| Crystal | Space group | System | Theory | Remark | Result |
|---|---|---|---|---|---|
| alpha-Al2O3 | R-3c | Hf on Al's site next to Y on Al's site, charge 0, spin 1/2, about C3 symmetry, nucleus: Al with 6 O at 1.84 to 2.01 Å, 3.53 Å from the atom with the most spin, mean of 3 alike | DD-PBE0 on HSE06 geometries | - | quadrupole coupling eQVzz/h of ²⁷Al -4.01 MHz; net spin on the atom (in its Voronoi cell) 0.001 electrons |
| w-aluminium nitride | - | osmium at the aluminum position (Os_{Al}), charge 0, spin 1/2, about Cs symmetry, nucleus: Al with 4 N at 1.86 to 1.89 Å, 3.12 Å from the atom with the most spin, mean of 2 alike | HSE06 | - | quadrupole coupling eQVzz/h of ²⁷Al -2.13 MHz; field-gradient asymmetry η 0.54; net spin on the atom (in its Voronoi cell) 0.012 electrons; net s spin on the atom (in its PAW sphere) -0.001 electrons; net d spin on the atom (in its PAW sphere) 0.003 electrons |
| ordered Hf0.5Zr0.5O2 | Pc, #7 | pair made of aluminum at the hafnium position and lanthanum at the zirconium position (Al_{Hf}–La_{Zr}), polar orthorhombic phase, Hf and Zr in alternate (001) planes, charge -1, spin 1/2, about C1 symmetry, nucleus: Al with 5 O at 1.84 to 1.98 Å, part of the defect, 1.87 Å from the atom with the most spin | r2SCAN on HSE06 geometries | this charge is never the stable one | quadrupole coupling eQVzz/h of ²⁷Al 3.09 MHz; net spin on the atom (in its Voronoi cell) -0.005 electrons |